According to HISS, a (Al2Ga)≡N• dangling bond near the Si3N4/polar Al0.25Ga0.75N interfaces (0.8 Å into the Al0.25Ga0.75N from interface 2, the N face, (000-1), of Al0.25Ga0.75N against Si3N4, total charge 0, reaction: N-H + H′2 → N-H′ + HH′) (remark: one path at one site in one model; an end point may not be fully relaxed; the path dips below its end; not checked against measurements) has a relative energy of the final state (zero = neutral passivated site alone + H2 gas) of 0.33 eV.
According to RPBE, Si DB with Si_2O backbonding near the HfO2/Si(001) interface (0.6 Å into the Si from interface 2, the lower (001) face of Si against HfO2, total charge 0, reaction: Si-H + H′2 → Si-H′ + HH′) (remark: one path at one site in one model; the products have a lower arrangement; the same calculation in HSE06 missed its lab check) has a relative energy of the final state (zero = neutral passivated site alone + H2 gas) of 1.23 eV.
At the HSE06 level, an O dangling bond (backed by one Si) near the interface of SiO2 on Si0.75Ge0.25(001) strained to Si (5.3 Å into the amorphous SiO2 from interface 1, total charge 0, reaction: O-H + H′2 → O-H′ + HH′) (remark: one path at one site in one model; the products have a lower arrangement; this method missed its lab check) shows a relative energy of the final state (zero = neutral passivated site alone + H2 gas) of 0.08 eV.
According to r2SCAN, a (Si2Ga)≡N• dangling bond near the Si3N4/polar GaN interfaces (1.3 Å into the amorphous Si3N4 from interface 1, the Ga face, (0001), of GaN against Si3N4, total charge 0, reaction: N-H + H′2 → N-H′ + HH′) (remark: one path at one site in one model; an end point may not be fully relaxed; the path dips below its end; not checked against measurements) has a relative energy of the final state (zero = neutral passivated site alone + H2 gas) of 1.20 eV.
At the HISS level, a near-interface Ga dangling bond backed by three N, SiO2 on the polar faces of GaN (0.7 Å into the GaN from interface 1, the Ga face, (0001), of GaN against SiO2, total charge 0, reaction: Ga-H + H′2 → Ga-H′ + HH′) (remark: one path at one site in one model; an end point may not be fully relaxed; the path dips below its end; not checked against measurements) shows a relative energy of the final state (zero = neutral passivated site alone + H2 gas) of 0.11 eV.